vacant O site near the interface of SiO2 on Si3N4, within a-SiO2, 5.2 Å beyond interface 2, first shell of 2 Si; DFT-r2SCAN (remark: one site in one model; one charge is only metastable; the same calculation in HSE06 missed its lab check); (+1/0) charge transition level above the VBM of amorphous Si3N4: -0.74 eV